Computed values

(001) tetragonal YMnRuSi2 surface (space group I-4m2), terminated by half a plane of Y over Si by r2SCAN => E_vac − E_F 2.47 eV
4H-SiC (space group P6_3mc), zinc-for-carbon substitution, 2b site (1/3, 2/3, 0.44) by HSE06 (remark: further charges may be stable) => zero-phonon line energy E_ZPL for capture of a hole by the defect with charge 0 1.65 eV, E_rel (h⁺ capture at q = 0) 0.32 eV, mean phonon energy E_ph for capture of a hole by the 0 charge state 81 meV, lower bound on the Huang–Rhys factor S for hole capture in charge state 0 4.0, ΔE_b (classical, nonradiative hole capture, q = 0) 1.36 eV, vertical emission energy for radiative hole capture by the 0 state 1.32 eV
olivine-type Mg2GeS4, excess electron self-trapped as a small polaron by r2SCAN => self-trapping energy E_ST 0.16 eV, level position below the CBM 0.94 eV, lattice distortion energy 0.78 eV, barrier height for site-to-site hopping 0.16 eV
(101) tetragonal Ni4Ir3 surface (space group I4/mmm), terminated by Ni over Ir, Ni, Ir, Ni and Ir by r2SCAN => E_surf 2.53 J m-2